{"compound": "Ta2BSe2", "space_group": "R-3m", "method": "r²SCAN+rVV10", "K0 [GPa]": 77}
{"compound": "Hf3GaB3Bi2", "space_group": "P321", "method": "DFT (PBEsol)", "K0 [GPa]": 72}
{"compound": "CsHf2Ti4GaSi9Te2", "space_group": "Pmm2", "method": "r²SCAN+rVV10", "K0 [GPa]": 98}
{"compound": "Cs4Fe5Ge4Si3O24", "space_group": "P-1", "method": "r²SCAN+U", "K0 [GPa]": 36}
{"compound": "CaTiO3", "space_group": "R-3", "method": "r2SCAN meta-GGA", "K0 [GPa]": 150, "experiment": "CaTiO3 (Pnma): bulk modulus 176 GPa"}
{"compound": "ScPd2Al", "space_group": "I4/mmm", "method": "r2SCAN meta-GGA", "K0 [GPa]": 142}
{"compound": "AgPbZn2(AsO4)3", "space_group": "C2/c", "method": "r2SCAN meta-GGA", "K0 [GPa]": 92}
{"compound": "Ag4ZnGa3O8", "space_group": "R-3m", "method": "r2SCAN meta-GGA", "K0 [GPa]": 155}
{"compound": "ThMg2Ni9", "space_group": "R-3m", "method": "r2SCAN meta-GGA", "K0 [GPa]": 151}
{"compound": "CaLu2Rh2GeSi2", "space_group": "Cmc2_1", "method": "r2SCAN meta-GGA", "K0 [GPa]": 106}
{"compound": "Ti4SiB7", "space_group": "Cmcm", "method": "DFT (PBEsol)", "K0 [GPa]": 243}
{"compound": "MgIn2Al6As8Te", "space_group": "Cmc2_1", "method": "r2SCAN meta-GGA", "K0 [GPa]": 66}
{"compound": "Ge2Si5H2", "space_group": "Cm", "method": "r²SCAN+D4", "K0 [GPa]": 23}
{"compound": "CeGe7O16", "space_group": "P1", "method": "r2SCAN meta-GGA", "K0 [GPa]": 18}
{"compound": "BaLaMg4Cu18", "space_group": "P-6m2", "method": "r2SCAN meta-GGA", "K0 [GPa]": 99}
{"compound": "AlZr3Si2Se3", "space_group": "Pmmn", "method": "r2SCAN meta-GGA", "K0 [GPa]": 111}
{"compound": "LuMo(PO4)3", "space_group": "R-3", "method": "r2SCAN meta-GGA", "K0 [GPa]": 51}
{"compound": "LuP2O2N3", "space_group": "P2_1/c", "method": "r2SCAN meta-GGA", "K0 [GPa]": 125}
{"compound": "Sn4As3", "space_group": "R-3m", "method": "r²SCAN+rVV10", "K0 [GPa]": 55}
{"compound": "La2OCl4", "space_group": "P21/m", "method": "r2SCAN meta-GGA", "K0 [GPa]": 37}
{"compound": "Ra2InSb2F", "space_group": "P4_2/mcm", "method": "r2SCAN meta-GGA", "K0 [GPa]": 34}
{"compound": "Cs9K3Fe2W4O24", "space_group": "P-3m1", "method": "r²SCAN+U", "K0 [GPa]": 24}
{"compound": "Na2Sn(OH)6", "space_group": "R-3", "method": "r²SCAN+rVV10", "K0 [GPa]": 37}
{"compound": "Ti5Ta3Al2B4C4", "space_group": "P6_3/mmc", "method": "r2SCAN meta-GGA", "K0 [GPa]": 223}